| formula | case | functional | remark | result |
|---|---|---|---|---|
| Si(100)-(2×1), with one H on each dimer atom | etch step (*Si)2(*SiH)Si(OH) + H2O(g) → (*Si)2Si(OH)2 + *SiH2 (H2O breaking the Si-Si dimer bond), 1.18 nm² cell | HSE06-D3(BJ)//r2SCAN+rVV10 | r2SCAN+rVV10 missed its lab check on barriers | activation barrier relative to the adsorbed state 1.35 eV; saddle-point energy relative to the separated reactants 0.92 eV; E_b,rev 1.89 eV |
| amorphous Al₂O₃ with 7.2 OH per square nanometre, following O-H* + WF₆ → O-WF₅* + HF | reaction WF5* + H2 → WHF4* + HF, lateral cell area: 1.11 nm² | r2SCAN+rVV10 | not checked against measurements; one patch of a glass that a learned potential made; the precursor's own reaction is doubtful; the slab has a lower form | activation energy from the adsorbed state 1.70 eV; ΔE‡ relative to the separated reactants 1.54 eV; reaction energy from the separated reactants to the adsorbed products 0.72 eV; E(separated products) − E(separated reactants) 1.61 eV; desorption energy of the gaseous by-product 0.89 eV |